Simulation summary

MnP-type RhSb by PBE → magnetic moment 0.00 μB per atom